## Y5SnSi2 (#140), neutral Va_{Sn} center, vs. pure elements, 32 atoms/cell
r²SCAN results
defect formation enthalpy ΔHf: 4.10 eV

## CoRh2Se2S2 (Imma)
SevenNet-0 (machine-learned potential) results
K0: 94 GPa

## Hg2ZnS3 (#36)
r²SCAN results
atomic volume: 23.6 Å3/atom

## L12 PtCu3, Al_{Cu} center, 1 of 24 replaced
mTASK results
density of states within about 0.4 eV of the Fermi energy: 0.291 states/eV per atom

## ZrPt2Se5Te (#8), 2D slab, 1L
r2SCAN+rVV10 results
remark: doubtful
electron affinity (EA): 4.50 eV

## PbCdSn2Se4 (#66)
PBEsol results
theoretical electronic band gap: 0.00 eV

## Ir2S3 (Pbcn)
HSE06 results
theoretical electronic band gap: 1.82 eV

## Y5Au2Sb (#140), neutral Y_{i} center, vs. pure elements, 32 atoms/cell
LDA results
remark: doubtful: it includes the strain energy of another functional's geometry
defect formation enthalpy ΔHf: 2.02 eV

## HfTa2VC3 (#160), neutral Va_{C} center (next to 6 Ta), 28-atom simulation cell
HISS results
density of states within about 0.4 eV of the Fermi energy: 0.266 states/eV per atom

## Sc3Sn5 (#189)
r²SCAN results
crystallographic density Dx: 6.235 g cm⁻³
average nearest-neighbour interatomic distance: 3.106 Å
length of lattice vector a: 8.217 Å
unit-cell edge length c: 3.317 Å
average distance from Sn to its 2 nearest neighbors: 3.130 Å

## TiNbNi (#46)
r2SCAN+rVV10 results
atomic volume: 14.9 Å3/atom

## Y2ScGaN (#123), neutral Va_{Ga} center, vs. pure elements, 30 atoms/cell
SevenNet-l3i5 (machine-learned potential) results
defect formation enthalpy ΔHf: 1.08 eV

## ZrAuIn (#186), (11-20) facet, 9.1 Å thick layer
HSE06 results
remark: doubtful: it includes the strain energy of another functional's geometry
surface energy per unit area: 1.64 J m-2

## Ce3AlN (#221)
MGGAC results
density of states within about 0.4 eV of the Fermi energy: 0.834 states/eV per atom
spin polarisation in the vicinity of the Fermi level: 41.81 %
highest spin magnetic moment among all atomic sites: 0.932 Bohr magnetons

## In2Ga3As4Sb (#8), neutral Cu_{i} center, vs. pure elements, 30 atoms/cell
optB86b-vdW results
remark: doubtful: it includes the strain energy of another functional's geometry
defect formation enthalpy ΔHf: 1.58 eV

## Ca2Ni2Zn (#71)
HSE06 results
remark: doubtful: it includes the strain energy of another functional's geometry
ΔEf: -0.18 eV/atom